Calculated properties

Hf(N(CH3)2)3(NH2)Cp adsorbed on Hf/N-terminated HfN(100); rev-vdW-DF2; longest carbon-carbon bond length in the adsorbate: 1.42 Å